DFT results

Within DFT-r2SCAN, C2Cr2GaTi (space group P6_3/mmc, No. 194) is found to have a modulus of rigidity (G) of 117 GPa and a modulus of elasticity of 287 GPa. FeMn2S3 (space group I-4m2, No. 119) (double counting: following, bands: pbesol, kelvin: 600) was studied in PBEsol+DMFT at 600 K, paramagnetic, where its charge gap of the paramagnetic DMFT solution equals 2.2 eV, its largest dynamically screened local magnetic moment along a single axis in the paramagnetic phase (DMFT) equals 4.75 μB and its maximum root-mean-square z component of the instantaneous local moment in DMFT equals 4.77 μB. Within r2SCAN+rVV10, O5Sc2Sn2 (space group R-3m, No. 166) is found to have a crystal density of 5.55 g/cm3, an energy above the lowest-energy combination of other phases of 228 meV/atom and a cohesive energy of 5.89 eV/atom. As8Co4Fe4Li7 (space group Pmm2, No. 25) was studied in DFT-r2SCAN, where its volume per atom equals 15.8 A^3/atom. Li4NbO5 (space group P-1, No. 2) was studied in DFT-HSE06, where its calculated lowest direct bandgap equals 2.30 eV. Within DFT-r2SCAN, CoNa2Sn5 (space group I-42d, No. 122) is found to have an enthalpy of formation of -0.01 eV/atom. Ba7SrTi8O24 (space group I4mm) was studied in DFT-HSE06, where its calculated band gap Eg equals 3.37 eV. Mn5CoGe2 (space group Amm2) was studied in DFT-r2SCAN, where its volume per atom equals 13.8 A^3/atom.